Calculated properties

Compound & Method & Result \\
\hline
Zn in Al12Ga24N36 & VASP (HSE06 on PBE+U geometries) & log10 of the hole capture coefficient -5.33 cm³/s; radiative electron capture coefficient 0.551 10⁻¹³ cm³/s \\
Al8Ga28N36 containing mercury as an impurity & HSE06 multiphonon capture (equal parabolas, linear coupling) plus radiative capture & log10 of the hole capture coefficient -11.5 cm³/s \\